| compound | symmetry | system | method | remark | result |
|---|---|---|---|---|---|
| CaCrNiP2 | F222 | - | PBEsol+DMFT | - | max. long-lived d moment (PM state) 0.581 μ_B; largest unscreened (instantaneous) d-shell local moment 2.031 μ_B; QP mass enhancement 1.406 |
| YNiZn4 | P-6m2 | - | r2SCAN | - | N(E) within ~0.4 eV of EF 0.520 states/eV per atom |
| W2Rh9Zn | P4/mmm | Pd substituting for Rh (site 4 of 4), 5.56% Pd | r2SCAN | - | N(E) within ~0.4 eV of EF 0.721 states/eV per atom |
| LiTl | Pm-3m | (110) face, 12.1 Å film | HSE06 | doubtful | N(E) within ~0.2 eV of EF 0.321 states/eV per atom |
| NaYCoWO6 | P21 | - | HISS | - | calculated largest eigenvalue gap in the neighborhood of the Fermi level 4.398 eV; calculated energy gap between occupied and unoccupied states 4.398 eV; max. atomic spin moment ms 2.710 μ_B |
| Ti3MoAl2 | P-3m1 | (10-10) face, 7.7 Å film | PBEsol | - | N(E) within ~0.2 eV of EF 0.963 states/eV per atom |
| Ru2PtAg | Cm | neutral Pt-on-Ag antisite defect (Pt(Ag)), 36-atom cell, from the pure elements | HSE06 | doubtful: it includes the strain energy of another functional's geometry | defect formation energy -0.35 eV |
| ZnP2O4H4 | Pmma | neutral P interstitial, 44-atom cell, from the pure elements | r2SCAN+D3(BJ)-ATM | - | defect formation energy 1.52 eV |
| Zr2NbCN2 | I4/mmm | (110) face, 9.0 Å film | TM | - | N(E) within ~0.2 eV of EF 0.386 states/eV per atom |
| CdI3 | C2 | neutral Ar interstitial, 32-atom cell, Cd-rich | r2SCAN+rVV10 | doubtful: it includes the strain energy of another functional's geometry | defect formation energy 0.31 eV |
| NbV2 | P63/mmc | (10-10) face, 13.1 Å film | r2SCAN | - | average distance from each atom to its closest neighbor 2.595 angstrom; vertical distance between the film's topmost and bottommost nuclei 11.72 angstrom; shortest interatomic distance 2.323 angstrom |
| Zr4Au4AlGa3 | P-43m | - | r2SCAN+SOC | - | mean atomic volume 20.5 Å³ per atom |
| ordered HgSe0.5Te0.5 | Pmn21 | (100) face, 9.0 Å film | HSE06 | - | calculated smallest valence-to-conduction band gap at the same k-point 1.311 eV |
| TiCoAl4 | Amm2 | neutral C interstitial, 36-atom cell, from the pure elements | HSE06 | doubtful: it includes the strain energy of another functional's geometry | defect formation energy 1.19 eV |
| Sc3NiZn2 | P4/mmm | (110) face, 6.8 Å film | HISS | - | N(E) within ~0.2 eV of EF 0.636 states/eV per atom |
| Cd3Zn4Se7 | R3 | neutral Cd vacancy, 42-atom cell, from the pure elements | MACE-MPA-0 (machine-learned potential) | - | defect formation energy 1.80 eV |